[PW91] HfTiS4 [Pc]: hole mass (harmonic mean over directions) = 0.405 m_e
[DFT-PBEsol] Mo1 S6 W2, freestanding sheet: hole mass (harmonic mean over directions) = 0.460 m_e
[DFT-r2SCAN] Al3 In1 Mg3 O12 Sc2 [Cm] (remark: doubtful): hole mass (harmonic mean over directions) = 2.378 m_e
[SCAN] Hf1 N2 O1 Si1 [Cm]: hole mass (harmonic mean over directions) = 1.415 m_e
[PBE+D3(BJ)] Ga3 In1 O6 [Cm], +4.5% (001) biaxial strain (remark: doubtful): hole mass (harmonic mean over directions) = 1.430 m_e
[MS2] Al1 In1 N3 Y1 [C2/m]: hole mass (harmonic mean over directions) = 0.631 m_e
[PBEsol+D3(BJ)] Ga3 In9 S5 Se6 Te1 [P31m]: hole mass (harmonic mean over directions) = 0.188 m_e
[AM05] Br1 Cl1 Cs2 [P4mm] (remark: doubtful): hole mass (harmonic mean over directions) = 1.880 m_e